First-principles data

Co2HfSi2 [I4/mmm], Ir substituting for Hf, 20% Ir
functional: hybrid DFT (HSE06)
density of electronic states g(E) within roughly 0.4 eV on either side of the Fermi level: 0.311 states/eV per atom

Pd<sub>3</sub>In [Pm-3m], silver replacing indium, 1 in 8
functional: WC
density of electronic states g(E) within roughly 0.4 eV on either side of the Fermi level: 0.806 states/eV per atom

Au<sub>3</sub>In<sub>4</sub>Sb<sub>2</sub> [P3m1], neutral gold monovacancy (next to 7 In and 1 Sb), 36-atom cell
functional: DFT (r2SCAN)
density of electronic states g(E) within roughly 0.4 eV on either side of the Fermi level: 0.354 states/eV per atom

BaInAs [Pnma], phosphorus replacing arsenic, 12.5% P
functional: DFT-PBEsol
density of electronic states g(E) within roughly 0.4 eV on either side of the Fermi level: 0.205 states/eV per atom